First-principles data

r2SCAN on r2SCAN+rVV10 geometries predicts that an S atom (in SH; bonded to H, and to Al of the surface; accepting an H bond from O) of reacted H2S (split into SH (on Al) and H (on O)) on clean (1-102)-oriented α-Al2O3 surface (adsorption density 0.82 nm⁻²) (remark: other products may be lower) has a S Bader charge (ground state) of -0.64 e, a final-state Bader charge of S, including the core-hole charge of -0.35 e and a ΔN_Bader of the adsorbate (core-hole state minus ground state, overestimates charge transfer) of 0.21.